HfPtPd₂ [I4/mmm] by MACE-MPA-0 (machine-learned potential) → wavenumber of the lowest-lying optical phonon at the Brillouin zone centre (negative if imaginary) 97.55 cm-1
Ba2TcH7 [Cm], +6.75% shear strain between [001] and [010] by r2SCAN (remark: doubtful: the cell may not be fully relaxed) → wavenumber of the lowest-lying optical phonon at the Brillouin zone centre (negative if imaginary) 55.73 cm-1
Nb₄Mo₃Ni [Pmmm] by HSE06 → wavenumber of the lowest-lying optical phonon at the Brillouin zone centre (negative if imaginary) 92.21 cm-1
MgZn2O3 [P3m1], at 15 GPa by PBEsol → wavenumber of the lowest-lying optical phonon at the Brillouin zone centre (negative if imaginary) 59.11 cm-1, Tr(κL)/3 at 300 K 24.64 W/(m·K), lattice contribution to the thermal conductivity normal to the c axis at 300 K 26.96 W/(m·K), κph ∥ c at 300 K 20.01 W/(m·K), isotopically pure lattice thermal conductivity κ_pure at 300 K, averaged over x, y and z 26.07 W/(m·K)